Relaxed structures from a DFT study of randomly placed In atoms on W sites in W (Im-3m); 3.0 per 100 lattice sites

They can include metastable forms, forms that only their symmetry keeps from distorting, and reference structures, such as a clean host or a free molecule. Many lattices were held, and may come from another functional. Learned potentials proposed many of the starting structures, and made any amorphous part.

A periodic cell (6 In and 194 W atoms), relaxed in PBEsol with the lattice free:
200
Lattice="-3.1493 -6.3034 -12.6107 3.1515 -12.6051 6.3039 -14.1837 -1.5745 4.7313" pbc="T T T"
W -4.734 -7.877 -11.026
W -6.291 -9.453 -9.466
W -6.291 -6.301 -9.455
W -3.146 -6.301 -9.458
W -3.149 -9.455 -9.446
W -1.579 -14.181 -7.878
W -7.86 -11.028 -7.866
W -4.716 -11.034 -7.886
W -1.574 -11.03 -7.888
W -7.86 -7.87 -7.882
W -4.722 -7.876 -7.887
W -1.58 -7.877 -7.872
W -4.723 -4.727 -7.88
W -14.222 -7.845 -7.838
W -10.991 -7.845 -7.848
W -0.008 -18.9 -6.307
W -6.3 -15.759 -6.298
W -3.153 -15.757 -6.306
W -12.612 -12.612 -6.281
W -9.486 -12.649 -6.341
W -6.255 -12.648 -6.34
W -3.136 -12.606 -6.303
W -3.142 -9.456 -6.303
W -15.767 -9.448 -6.282
W -12.617 -9.445 -6.309
W -9.492 -9.413 -6.325
W -6.259 -9.414 -6.347
W -12.608 -6.283 -6.285
W -9.446 -6.302 -6.296
W -6.303 -6.295 -6.303
W -3.154 -6.306 -6.302
W -7.874 -17.338 -4.748
W -4.716 -17.325 -4.728
W -1.571 -17.336 -4.729
W -14.187 -14.179 -4.714
W -11.04 -14.186 -4.739
W -7.876 -14.178 -4.733
W -4.716 -14.186 -4.735
W -1.568 -14.181 -4.725
W -14.18 -11.028 -4.705
W -11.018 -11.031 -4.713
In -7.879 -11.029 -4.73
W -4.739 -11.026 -4.725
W -1.581 -11.029 -4.731
W -14.183 -7.888 -4.719
W -11.037 -7.88 -4.723
W -7.875 -7.889 -4.726
W -4.714 -7.868 -4.733
W -1.577 -7.882 -4.727
W -7.863 -4.722 -4.733
W -4.723 -4.726 -4.728
W -1.581 -4.727 -4.742
W -12.616 -15.755 -3.159
W -6.295 -15.754 -3.159
W -3.151 -15.754 -3.152
W -0.012 -15.755 -3.153
W -3.143 -12.604 -3.16
W -0.011 -12.607 -3.155
W -12.618 -9.46 -3.158
W -3.136 -9.453 -3.161
W -15.764 -6.305 -3.151
W -9.452 -6.296 -3.154
W -3.158 -6.306 -3.153
W -6.302 -3.161 -3.162
W -3.163 -3.152 -3.152
W -9.507 -18.876 -3.117
W -6.257 -18.873 -3.122
W -9.456 -15.758 -3.136
W -12.622 -12.605 -3.148
W -9.496 -12.638 -3.12
W -6.257 -12.638 -3.126
W -9.492 -9.412 -3.109
W -6.255 -9.42 -3.124
W -12.61 -6.312 -3.134
W -6.303 -6.296 -3.148
W -11.077 -17.353 -1.611
W -7.838 -17.353 -1.613
W -14.195 -17.329 -1.575
W -4.709 -17.328 -1.575
W -14.188 -14.18 -1.571
W -7.84 -14.15 -1.611
W -4.709 -14.194 -1.581
W -1.571 -14.186 -1.581
W -11.073 -14.145 -1.611
W -14.183 -11.03 -1.57
W -11.039 -11.017 -1.566
W -7.882 -11.02 -1.603
W -4.718 -11.032 -1.554
W -1.563 -11.032 -1.584
W -14.185 -7.879 -1.586
W -11.035 -7.868 -1.581
W -7.883 -7.869 -1.57
W -4.72 -7.869 -1.587
W -1.579 -7.882 -1.58
W -14.184 -4.727 -1.575
W -11.033 -4.725 -1.592
W -7.879 -4.734 -1.596
W -4.717 -4.729 -1.58
W -1.56 -4.728 -1.578
W -1.578 -1.569 -1.574
W -12.618 -18.913 0.008
W -12.599 -15.759 0.007
In -9.457 -15.754 0.004
W -6.313 -15.767 -0.005
W -3.148 -15.765 0.001
W 0.004 -15.758 -0.001
W -12.617 -12.597 0.005
W -9.466 -12.62 0.011
W -6.335 -12.637 -0.034
W -3.109 -12.644 -0.043
W 0.01 -12.605 -0.004
W -12.609 -9.458 -0.006
W -9.461 -9.469 0.004
W 0.007 -9.46 0.001
W -6.345 -9.413 -0.033
W -3.109 -9.411 -0.043
W -12.613 -6.304 0.014
W -9.449 -6.325 -0.017
W -6.298 -6.304 -0.005
W -3.158 -6.291 0
W -0.038 -6.342 0.038
W -9.498 -3.191 -0.042
W -6.265 -3.179 -0.044
W -3.151 -3.149 0.002
W -0.048 -3.112 0.042
W -14.223 -7.913 1.539
W -10.993 -7.926 1.534
W -7.825 -4.764 1.531
W -14.234 -4.687 1.538
W -11.035 -4.723 1.484
W -11.075 -17.373 1.614
W -7.837 -17.371 1.612
W -4.715 -14.163 1.576
W -1.564 -14.187 1.571
W 1.569 -14.175 1.574
W -11.077 -14.142 1.616
W -7.845 -14.147 1.616
W -14.179 -11.038 1.579
W -11.026 -11.031 1.578
W -7.867 -11.02 1.572
In -4.723 -11.024 1.574
W -1.588 -11.026 1.578
W 1.567 -11.031 1.572
W -7.877 -7.875 1.58
W -4.722 -7.892 1.57
W -1.569 -7.873 1.579
W -4.706 -4.741 1.581
W -1.581 -4.726 1.582
In -7.866 -1.56 1.563
W -4.728 -1.576 1.57
W -9.455 -15.756 3.137
W 0.017 -9.456 3.148
W -6.304 -6.31 3.142
W -3.152 -6.293 3.145
W -12.617 -15.753 3.166
W -6.295 -15.762 3.151
W -12.611 -12.594 3.157
W -9.467 -12.599 3.164
W -6.337 -12.64 3.182
W -3.113 -12.647 3.182
W 0.007 -12.607 3.15
W -9.465 -9.452 3.15
W -12.613 -9.442 3.156
W -6.344 -9.418 3.197
W -3.109 -9.416 3.194
In -12.603 -6.297 3.153
W -9.473 -6.293 3.156
W -0.004 -6.305 3.165
W -12.603 -3.166 3.159
In -9.48 -3.176 3.17
W -6.261 -3.192 3.183
W -11.031 -14.183 4.739
W -7.89 -14.182 4.722
W -4.723 -14.183 4.74
W -1.562 -14.184 4.72
W -11.035 -11.041 4.726
W -7.892 -11.025 4.731
W -4.725 -11.018 4.706
W -1.56 -11.021 4.732
W 1.573 -11.03 4.726
W -7.877 -7.89 4.73
W -4.725 -7.871 4.727
W -1.567 -7.879 4.727
W -10.991 -7.926 4.773
W -7.844 -4.773 4.769
W -11.04 -4.732 4.834
W -9.479 -15.751 6.285
W -9.473 -12.599 6.308
W -6.337 -12.566 6.271
W -3.104 -12.56 6.272
W 0.011 -12.604 6.302
W -12.607 -9.46 6.316
W -9.453 -9.459 6.309
W -6.304 -9.452 6.322
W -12.62 -6.308 6.303
W -7.922 -14.128 7.839
W -11.043 -14.172 7.881
W -11.029 -11.026 7.883
W -7.882 -11.012 7.877
W -9.483 -12.607 9.46

A periodic cell (6 In and 194 W atoms), relaxed in PBEsol with the lattice free:
200
Lattice="0.0016 -6.2986 -12.6103 -12.6116 -6.3016 3.1558 -6.3042 12.6024 -6.3069" pbc="T T T"
W -6.304 6.305 -18.907
W -7.921 4.69 -17.385
W -12.614 0.023 -15.756
W -9.464 0.011 -15.757
W -9.464 3.148 -15.767
W -12.612 3.155 -15.764
W -6.301 3.177 -15.768
In -6.302 6.305 -15.765
W -17.302 -1.607 -14.22
W -14.175 -1.565 -14.18
W -11.022 -1.566 -14.181
W -7.867 -1.573 -14.186
In -4.723 -1.575 -14.187
W -17.298 1.618 -14.229
W -14.178 1.585 -14.188
W -11.031 1.578 -14.191
W -7.887 1.578 -14.18
W -4.723 1.56 -14.189
W -11.046 4.727 -14.186
W -7.922 4.692 -14.154
W -12.601 -6.304 -12.602
W -12.62 -3.153 -12.605
W -6.335 -3.193 -12.573
W -3.108 -3.19 -12.578
W -15.757 -3.143 -12.599
W -9.469 -3.149 -12.602
W -15.777 0.005 -12.615
W -12.623 0.007 -12.615
W -9.465 0.013 -12.623
W -6.336 0.043 -12.591
W -3.111 0.043 -12.566
W -15.755 3.158 -12.612
W -12.608 3.154 -12.613
W -9.46 3.153 -12.618
W -6.307 3.153 -12.617
W -9.464 6.304 -12.605
W -6.302 6.305 -12.624
W -11.07 -4.767 -11.069
W -7.846 -4.768 -11.063
W -1.608 -4.689 -11.069
W -4.708 -1.577 -11.053
W -11.078 -1.537 -11.076
W -7.845 -1.542 -11.072
W -11.04 1.588 -11.051
W -14.195 -7.874 -11.028
W -11.04 -7.888 -11.033
W -7.881 -7.884 -11.033
W -4.738 -7.871 -11.032
W -14.185 -4.72 -11.038
W -4.726 -4.727 -11.027
W -17.304 -1.615 -10.989
W -14.189 -1.576 -11.037
W -17.299 1.618 -10.996
W -14.179 1.576 -11.028
W -7.882 1.587 -11.027
W -4.723 1.588 -11.036
W -14.184 4.727 -11.037
W -11.034 4.731 -11.045
W -7.877 4.735 -11.046
W -4.73 4.728 -11.031
W -7.882 7.878 -11.024
W -12.595 -9.444 -9.462
W -9.45 -9.441 -9.46
W -12.606 -6.305 -9.455
W -9.456 -6.292 -9.453
W -6.289 -6.309 -9.459
W -3.137 -6.298 -9.459
W -15.755 -3.141 -9.452
W -12.601 -3.145 -9.451
In -9.457 -3.149 -9.456
W -9.489 -0.054 -9.496
W -15.752 0.006 -9.463
W -12.626 0.007 -9.47
W -6.248 -0.04 -9.492
W -15.766 3.158 -9.464
W -12.636 3.156 -9.473
W -9.514 3.194 -9.5
W -6.263 3.186 -9.5
W -12.613 6.307 -9.463
W -9.458 6.323 -9.466
W -6.314 6.315 -9.469
W -6.313 9.455 -9.46
W -6.316 -3.163 -9.446
W -3.164 -3.144 -9.448
W -3.136 -0.003 -9.446
W -14.175 -7.869 -7.872
W -11.031 -7.874 -7.88
W -7.885 -7.881 -7.879
W -14.191 -4.726 -7.869
W -4.728 -4.728 -7.88
W -14.2 -1.583 -7.889
W -4.71 -1.585 -7.885
W -1.574 -1.566 -7.88
W -11.067 1.545 -7.929
W -17.345 1.578 -7.882
W -14.196 1.577 -7.87
In -7.868 1.559 -7.904
W -4.733 1.572 -7.883
W -17.343 4.731 -7.887
W -14.196 4.737 -7.887
W -4.713 4.727 -7.874
W -11.067 4.771 -7.921
W -7.835 4.776 -7.923
W -11.037 7.881 -7.886
W -7.877 7.89 -7.88
W -11.075 -4.764 -7.838
W -7.842 -4.761 -7.841
W -1.614 -4.683 -7.841
W -11.079 -1.558 -7.842
W -7.839 -1.527 -7.841
W -12.61 -9.463 -6.301
W -12.612 -6.311 -6.303
W -9.461 -6.311 -6.294
W -6.307 -6.301 -6.301
W -15.752 -3.162 -6.306
W -12.611 -3.161 -6.291
W -9.453 -3.164 -6.316
W -6.294 -3.159 -6.295
W -3.151 -3.144 -6.3
W 0.001 -3.145 -6.298
W -15.808 -0.037 -6.343
W -12.6 -0.044 -6.341
W -9.496 -0.038 -6.259
W -6.26 -0.033 -6.262
W -3.142 -0.002 -6.3
W -3.143 3.141 -6.314
W -15.798 3.196 -6.347
W -12.561 3.193 -6.343
In -9.475 3.168 -6.283
W -6.262 3.195 -6.272
W -15.765 6.311 -6.305
W -12.62 6.32 -6.308
W -9.462 6.3 -6.303
W -6.308 6.319 -6.312
W -9.463 9.446 -6.313
W -6.316 9.448 -6.314
W -11.033 -7.863 -4.725
W -14.189 -4.721 -4.723
W -11.034 -4.725 -4.715
W -7.884 -4.725 -4.719
W -4.729 -4.724 -4.73
W -14.18 -1.564 -4.729
W -11.031 -1.596 -4.714
W -7.881 -1.594 -4.712
W -4.728 -1.578 -4.724
W -1.575 -1.576 -4.73
W -11.088 1.539 -4.691
W -7.849 1.523 -4.691
W -17.329 1.578 -4.728
In -14.187 1.58 -4.728
W -4.709 1.572 -4.727
W -17.347 4.733 -4.738
W -14.198 4.716 -4.726
W -4.721 4.724 -4.71
W -11.073 4.779 -4.685
W -7.853 4.762 -4.697
W -14.188 7.87 -4.729
W -11.036 7.891 -4.731
W -7.885 7.881 -4.733
W -4.732 7.873 -4.732
W -12.608 -6.306 -3.157
W -9.46 -3.153 -3.155
W -6.308 -3.155 -3.15
W -3.154 -3.15 -3.151
W -3.152 -0.011 -3.151
W -6.34 3.106 -3.17
W -3.107 3.107 -3.193
W -9.46 3.155 -3.15
W -15.757 6.313 -3.161
W -6.337 6.35 -3.187
W -9.454 -6.302 -3.148
W -12.612 -3.164 -3.143
W -15.803 -0.04 -3.122
W -12.576 -0.047 -3.108
W -9.447 -0.008 -3.132
W -6.301 -0.017 -3.138
W -15.802 3.187 -3.117
W -12.58 3.194 -3.106
W -14.179 -4.734 -1.579
W -11.035 -4.728 -1.573
W -7.883 -4.723 -1.571
W -14.183 -1.587 -1.572
W -11.029 -1.581 -1.568
W -7.88 -1.576 -1.572
W -4.722 -1.578 -1.573
W -1.574 -1.573 -1.587
W -14.181 1.581 -1.586
W -11.03 1.575 -1.568
W -7.888 1.568 -1.577
W -4.731 1.583 -1.575
W -1.568 1.568 -1.586
W -12.612 -6.3 0.007
W -12.598 -3.151 0.003
W -9.453 -3.153 0.007
W -6.302 -3.15 0
W -15.719 0.041 -0.02
W -9.456 -0.007 -0.001
W -6.304 -0.016 -0.001
W -3.162 -0.012 -0.006
W -11.033 -4.726 1.568

A periodic cell (6 In and 194 W atoms), relaxed in PBEsol with the lattice free:
200
Lattice="-0.0004 12.601 6.3038 0.0002 6.2981 -12.6029 -15.7465 0.0003 0.0005" pbc="T T T"
W -15.736 6.297 -12.6
W -12.596 6.303 -12.587
W -9.449 6.299 -12.592
W -14.175 7.876 -11.03
W -11.024 7.871 -11.026
W -7.875 7.874 -11.026
W -4.722 7.889 -11.018
W -1.576 7.891 -11.018
W -15.737 6.309 -9.454
W -12.6 6.305 -9.451
W -9.449 6.306 -9.458
W -6.304 6.304 -9.457
W -3.151 6.282 -9.452
W -3.147 9.43 -9.459
W -12.585 12.588 -9.453
W -9.449 12.586 -9.452
W -12.599 9.446 -9.45
W -9.449 9.448 -9.448
W -6.298 9.447 -9.45
W 0.001 9.441 -9.449
W -15.704 12.56 -9.412
W -6.312 12.597 -9.445
W -3.191 12.558 -9.413
W -14.174 4.724 -7.874
W -11.067 4.768 -7.919
W -7.847 4.766 -7.911
W -14.169 7.877 -7.879
W -11.027 7.88 -7.879
W -7.879 7.886 -7.878
W -4.727 7.885 -7.875
W -1.572 7.88 -7.877
W -14.165 11.021 -7.875
W -11.024 11.022 -7.874
W -7.876 11.025 -7.889
W -4.728 11.017 -7.882
W -1.575 11.016 -7.866
W -14.166 14.171 -7.86
W -11.021 14.165 -7.866
W -7.871 14.17 -7.881
W -4.732 14.169 -7.891
W -1.57 14.172 -7.901
W -4.755 4.77 -7.845
W -1.535 4.764 -7.848
W -15.724 3.153 -6.299
W -12.581 3.159 -6.306
In -9.471 3.162 -6.284
W -6.333 3.156 -6.293
W -3.151 3.158 -6.295
W -15.737 6.31 -6.307
W -12.607 6.309 -6.297
W -9.446 6.294 -6.301
W -6.301 6.313 -6.302
W -3.147 6.317 -6.303
W -15.744 9.447 -6.303
W -12.593 9.449 -6.301
W -9.453 9.439 -6.307
W -6.301 9.435 -6.306
W -3.142 9.445 -6.312
W -15.742 12.589 -6.293
W -12.599 12.598 -6.304
W -9.456 12.596 -6.312
W -6.305 12.592 -6.293
W -3.14 12.591 -6.31
W -15.738 15.749 -6.3
W -12.598 15.749 -6.291
W -9.456 15.753 -6.288
W -6.307 15.757 -6.32
W -3.143 15.752 -6.286
W -4.756 4.763 -4.751
W -1.529 4.77 -4.752
W -7.917 10.982 -4.769
W -4.682 10.974 -4.772
W -1.527 14.134 -4.776
W -7.919 14.212 -4.771
W -4.718 14.177 -4.827
W -4.763 17.373 -4.763
W -1.532 17.367 -4.761
W -14.17 4.727 -4.724
W -11.067 4.763 -4.681
W -7.844 4.768 -4.684
W -14.169 7.875 -4.722
W -11.024 7.886 -4.73
W -7.876 7.876 -4.722
W -4.722 7.871 -4.728
W -1.574 7.884 -4.718
W -14.173 11.023 -4.73
W -11.032 11.027 -4.72
W -1.565 11.017 -4.729
W -14.16 14.171 -4.724
W -11.033 14.175 -4.733
W -14.158 17.323 -4.72
W -11.022 17.324 -4.738
W -7.886 17.331 -4.728
W -9.438 3.161 -3.162
W -15.738 6.307 -3.165
W -3.151 6.281 -3.159
W -15.744 9.449 -3.161
W -9.457 9.444 -3.162
W -3.14 9.441 -3.161
W -12.599 9.451 -3.159
W -12.591 12.598 -3.168
W -9.427 12.593 -3.17
In -6.285 12.589 -3.17
W -6.27 15.733 -3.161
In -3.148 15.747 -3.152
W -0.021 15.749 -3.151
W -12.614 15.752 -3.158
W -6.276 3.146 -3.142
W -12.611 3.159 -3.144
In -3.143 3.152 -3.145
W -0.017 3.153 -3.146
W -12.602 6.307 -3.143
W -9.451 6.311 -3.14
W -6.303 6.316 -3.149
W -6.3 9.462 -3.145
W -15.743 12.59 -3.145
W -3.162 12.618 -3.147
W -9.448 15.756 -3.131
W -14.164 1.584 -1.572
W -11.024 1.585 -1.557
W -7.883 1.584 -1.56
W -14.156 4.723 -1.577
W -11.024 4.724 -1.561
W -7.886 4.724 -1.564
W -14.168 7.873 -1.58
W -11.022 7.863 -1.583
W -7.872 7.86 -1.576
W -4.728 7.874 -1.581
W -1.572 7.885 -1.563
W -14.174 11.03 -1.588
W -11.036 11.013 -1.563
W -1.567 11.026 -1.585
W -11.069 14.147 -1.619
W -14.176 14.178 -1.58
W -7.877 14.184 -1.58
W -4.762 1.538 -1.534
W -1.532 1.538 -1.533
W -4.771 4.757 -1.538
W -1.531 4.761 -1.538
W -7.908 10.976 -1.547
W -4.685 10.983 -1.538
W -1.528 14.136 -1.542
W -4.723 14.174 -1.493
W -6.312 0.005 0.002
W -15.74 3.141 0.015
W -3.149 3.141 -0.009
W -12.596 3.152 0.003
W -9.451 3.15 -0.003
W -6.307 3.152 0.014
W -15.703 6.268 -0.03
W -12.589 6.29 0.002
W -9.45 6.29 0.005
W -6.314 6.305 0.004
W -3.189 6.267 -0.031
W -12.622 9.408 -0.036
W -9.414 9.408 -0.036
W -6.299 9.445 0.011
W -15.715 9.488 -0.038
W -3.181 9.478 -0.033
W -15.745 12.599 0.006
W -12.644 12.629 -0.039
W -6.291 12.584 -0.011
W -3.142 12.592 0.013
W -9.412 12.653 -0.032
W -14.163 4.718 1.575
W -11.023 4.73 1.582
W -7.876 4.723 1.576
W -4.732 4.72 1.585
W -1.573 4.739 1.589
W -14.193 7.87 1.583
W -11.033 7.888 1.579
W -7.863 7.866 1.579
W -4.71 7.873 1.573
In -1.575 7.873 1.58
W -14.143 11.032 1.579
In -11.018 11.028 1.574
W -7.897 11.017 1.591
W -4.74 11.022 1.587
W -1.565 10.999 1.573
W -11.067 14.121 1.626
W -4.755 14.138 1.561
W -1.536 14.127 1.551
W -14.179 14.185 1.575
W -7.841 14.152 1.623
W -12.626 9.409 3.19
W -9.413 9.407 3.192
W -6.3 9.449 3.154
W -15.717 9.488 3.189
W -3.185 9.497 3.198
W -12.637 12.63 3.2
W -9.414 12.631 3.204
W -6.296 12.586 3.154
W -3.151 12.626 3.156
W 0.001 12.601 3.156
W -14.177 11.029 4.743
W -11.026 11.03 4.715
W -7.868 11.027 4.739
W -4.724 11.018 4.728
W -1.573 11.027 4.725
W -3.147 12.599 6.304
